Calculated properties

formula, space group, method, remark, result
BiAlGeO₅, "Pbam, orthorhombic", DFT-r2SCAN, -, elastic constant (C44) 76.5 GPa; elastic constant (C55) 101 GPa; elastic constant (C66) 107 GPa
BaBiF6, P42/mcm, DFT-r2SCAN, elastically unstable, elastic constant (C11) 69.5 GPa; elastic constant (C12) 52.2 GPa; elastic constant (C13) 38.5 GPa; elastic constant (C33) 49.2 GPa; elastic constant (C44) -3.0 GPa; elastic constant (C66) 36.7 GPa
Y2Cu7Al, P-4m2, DFT-r2SCAN, -, elastic constant (C11) 124 GPa; elastic constant (C12) 92.2 GPa; elastic constant (C13) 96.1 GPa; elastic constant (C33) 153 GPa; elastic constant (C44) 41.4 GPa; elastic constant (C66) 32.7 GPa
CuF₃, "Im3̄, cubic", DFT-r2SCAN, -, elastic constant (C11) 181 GPa; elastic constant (C12) 3.0 GPa; elastic constant (C44) 28.0 GPa
La2InGa2, Cmmm, DFT-r2SCAN, -, elastic constant (C44) 42.7 GPa; elastic constant (C55) 55.9 GPa; elastic constant (C66) 41.4 GPa
Mg₅RhAg, "P4/mmm, tetragonal", DFT-r2SCAN, -, elastic constant (C11) 106 GPa; elastic constant (C12) 26.3 GPa; elastic constant (C13) 49.7 GPa; elastic constant (C33) 79.2 GPa; elastic constant (C44) 29.4 GPa; elastic constant (C66) 19.3 GPa
Pd₂SnO₆, "C2/m, monoclinic", r²SCAN+rVV10, -, elastic constant (C46) 46.8 GPa
Ca3CoRhO6, P-1, r²SCAN+U, -, elastic constant (C11) 237 GPa; elastic constant (C12) 85.0 GPa; elastic constant (C13) 82.1 GPa; elastic constant (C22) 184 GPa; elastic constant (C23) 103 GPa; elastic constant (C33) 183 GPa
BaPdIn, C2/m, DFT-r2SCAN, -, elastic constant (C44) 18.0 GPa; elastic constant (C55) 14.7 GPa; elastic constant (C66) 27.8 GPa; elastic constant (C15) 7.7 GPa; elastic constant (C25) 9.1 GPa; elastic constant (C35) -9.8 GPa
Mo2C, Pbcn, DFT-r2SCAN, -, elastic constant (C11) 481 GPa; elastic constant (C12) 224 GPa; elastic constant (C13) 239 GPa; elastic constant (C22) 507 GPa; elastic constant (C23) 176 GPa; elastic constant (C33) 509 GPa
CuSn(PO₄)₂, "P2₁/m, monoclinic", DFT-r2SCAN, -, elastic constant (C44) 45.5 GPa; elastic constant (C55) 38.6 GPa; elastic constant (C66) 20.5 GPa; elastic constant (C15) 5.4 GPa; elastic constant (C25) 6.2 GPa; elastic constant (C35) 20.0 GPa
Bi₃Al₅O₁₂, "Ia3̄d, cubic", DFT-r2SCAN, -, elastic constant (C11) 301 GPa; elastic constant (C12) 110 GPa; elastic constant (C44) 82.5 GPa
CrTi₅N₆, "C2/m, monoclinic", DFT-r2SCAN, -, elastic constant (C11) 550 GPa; elastic constant (C12) 146 GPa; elastic constant (C13) 171 GPa; elastic constant (C22) 547 GPa; elastic constant (C23) 176 GPa; elastic constant (C33) 522 GPa
Ti2CuIn, I4/mmm, DFT-r2SCAN, -, elastic constant (C11) 189 GPa; elastic constant (C12) 62.9 GPa; elastic constant (C13) 105 GPa; elastic constant (C33) 136 GPa; elastic constant (C44) 101 GPa; elastic constant (C66) 61.7 GPa
pyrochlore Bi2Sn2O7, Fd-3m, DFT-r2SCAN, -, elastic constant (C11) 286 GPa; elastic constant (C12) 120 GPa; elastic constant (C44) 77.7 GPa
HfPd₂Pt₅, "Fmmm, orthorhombic", DFT-r2SCAN, -, elastic constant (C44) 100 GPa; elastic constant (C55) 56.9 GPa; elastic constant (C66) 103 GPa
Cs₂PdC₂, "P3̄m1, trigonal", DFT-r2SCAN, -, elastic constant (C11) 33.5 GPa; elastic constant (C12) 17.9 GPa; elastic constant (C13) 9.8 GPa; elastic constant (C33) 208 GPa; elastic constant (C44) 4.1 GPa; elastic constant (C14) -2.1 GPa
RhTiTe₄, "C2/m, monoclinic", r²SCAN+rVV10, -, elastic constant (C44) 12.6 GPa; elastic constant (C55) 10.6 GPa; elastic constant (C66) 12.8 GPa; elastic constant (C15) 0.8 GPa; elastic constant (C25) -0.7 GPa; elastic constant (C35) -5.6 GPa
ScCo₃Si₂, "P6/mmm, hexagonal", DFT-r2SCAN, -, elastic constant (C11) 340 GPa; elastic constant (C12) 73.9 GPa; elastic constant (C13) 136 GPa; elastic constant (C33) 409 GPa; elastic constant (C44) 133 GPa
Sc₂ZnAl₂, "C2/m, monoclinic", DFT-r2SCAN, -, elastic constant (C44) 73.2 GPa; elastic constant (C55) 26.9 GPa; elastic constant (C66) 55.4 GPa; elastic constant (C15) 18.0 GPa; elastic constant (C25) -14.1 GPa; elastic constant (C35) 15.8 GPa
NiU3O10, P-1, r²SCAN+U, -, elastic constant (C24) 24.5 GPa; elastic constant (C25) -4.4 GPa; elastic constant (C26) -29.8 GPa; elastic constant (C34) 30.9 GPa; elastic constant (C35) 31.2 GPa; elastic constant (C36) -31.1 GPa
Rb₂NaPuBr₆, "P2₁/c, monoclinic", r²SCAN+rVV10, -, elastic constant (C11) 20.5 GPa; elastic constant (C12) 16.5 GPa; elastic constant (C13) 13.7 GPa; elastic constant (C22) 30.5 GPa; elastic constant (C23) 12.0 GPa; elastic constant (C33) 34.4 GPa
TiMn₃Pt₁₂, "P4/mmm, tetragonal", DFT-r2SCAN, -, elastic constant (C11) 329 GPa; elastic constant (C12) 187 GPa; elastic constant (C13) 186 GPa; elastic constant (C33) 327 GPa; elastic constant (C44) 119 GPa; elastic constant (C66) 120 GPa
InCr(BF₄)F₂, "P1, triclinic", r²SCAN+U, -, elastic constant (C44) 8.8 GPa; elastic constant (C55) 14.6 GPa; elastic constant (C66) 13.0 GPa; elastic constant (C14) 4.5 GPa; elastic constant (C15) 1.4 GPa; elastic constant (C16) 4.8 GPa
Cu₂Al₂SeS₃, "C2, monoclinic", DFT-r2SCAN, -, elastic constant (C46) -0.3 GPa
C₁₆H₁₄IN₃O₂, "P1, triclinic", r²SCAN+rVV10, -, elastic constant (C11) 14.3 GPa; elastic constant (C12) 10.0 GPa; elastic constant (C13) 8.3 GPa; elastic constant (C22) 22.5 GPa; elastic constant (C23) 9.2 GPa; elastic constant (C33) 37.5 GPa
α-Li₃AlF₆, -, DFT-r2SCAN, -, elastic constant (C11) 101 GPa; elastic constant (C12) 42.5 GPa; elastic constant (C13) 32.5 GPa; elastic constant (C22) 124 GPa; elastic constant (C23) 45.7 GPa; elastic constant (C33) 147 GPa
NbGe₂, "I4/mmm, tetragonal", DFT-r2SCAN, -, elastic constant (C11) 245 GPa; elastic constant (C12) 119 GPa; elastic constant (C13) 76.8 GPa; elastic constant (C33) 332 GPa; elastic constant (C44) 155 GPa; elastic constant (C66) 166 GPa
pharmacolite (CaHAsO₄·2H₂O), -, r²SCAN+rVV10, -, elastic constant (C44) 16.9 GPa; elastic constant (C55) 26.0 GPa; elastic constant (C66) 9.0 GPa; elastic constant (C15) -2.4 GPa; elastic constant (C25) -2.7 GPa; elastic constant (C35) -5.8 GPa
Au(AsF6)F, P21/c, r²SCAN+rVV10, -, elastic constant (C11) 29.7 GPa; elastic constant (C12) 7.8 GPa; elastic constant (C13) 17.1 GPa; elastic constant (C22) 20.6 GPa; elastic constant (C23) 5.7 GPa; elastic constant (C33) 53.8 GPa
Ba₂LaReO₆, "Fm3̄m, cubic", DFT-r2SCAN, -, elastic constant (C11) 239 GPa; elastic constant (C12) 87.6 GPa; elastic constant (C44) 28.3 GPa
Ni₄AgZn₅, "P4/mmm, tetragonal", DFT-r2SCAN, -, elastic constant (C11) 228 GPa; elastic constant (C12) 89.5 GPa; elastic constant (C13) 137 GPa; elastic constant (C33) 165 GPa; elastic constant (C44) 84.2 GPa; elastic constant (C66) 66.0 GPa